Simulation summary

substrate-free ZrO<sub>2</sub> film with a thickness of 12 cation layers, cut parallel to the (011) plane of the polar Pca21 crystal, polar axis ∥ c, adsorbate-free
functional: r²SCAN+rVV10
remark: not checked against measurements; includes the effect of the field from its faces' net charge; it may have no barrier to the lower form; only metastable
excess stress per surface in the direction of the 5.27 Å cell edge (positive values tensile): -1.83 N/m
excess in-plane normal force per unit width per face perpendicular to the 5.27 Å cell edge (positive in tension): 1.82 N/m
abs. excess shear stress (per face, along the 5.27 Å cell axis): 0.49 N/m